With r²SCAN+rVV10, we obtain for BiO5YZr (11-20) (R3m) a surface formation energy of 0.79 J m-2.
Calculations on Bi6Br2LaSr7 (P4/mmm) with r²SCAN+rVV10 yield a mean atomic volume of 37.3 Å³ per atom.
Calculations on BiS4Tl (Pcca) (temperature: 900, bands: hse06, carriers: electrons, doping: 19) with derived from AMSET without the carriers' screening of phonons (r²SCAN's bands fitted to HSE06's, with spin-orbit coupling), and from the phonons' Boltzmann equation (r²SCAN+rVV10) yield a dimensionless figure of merit at 900 K, optimised over electron concentration, with the phonon thermal conductivity scaled from 300 K of 1.26.
Calculations on LaNaO6Pt2 (P2_1/m) (wavelength: 288) with HSE06 with independent particles yield a HSE06 absorption coefficient at 288 nm of 26.66 per μm, an independent-particle optical dielectric constant from the HSE06 band structure of 5.62 and an Abbe number from the HSE06 band structure of 13.6.